Q: What does optB86b-vdW give for a 2D form of BiSbTe₃ [R3m] (1 monolayer)?
A: The electron affinity χ is 4.52 eV.